sapphire (aluminum oxide), F–H complex (F_O–Hᵢ), net spin 1 μB at charge -1 and 0 μB at charge -2, in a metastable form at charge -1 | DD-r2SCAN + one-dimensional multiphonon theory with HSE06 coupling (remark: one charge is never the lowest (negative U); it has rearranged away from the named sites; such values missed their lab check badly, and real capture can be far faster) | direct nonradiative multiphonon electron capture cross section at T = 300 K, initial charge state -1: 5.4e-16 cm²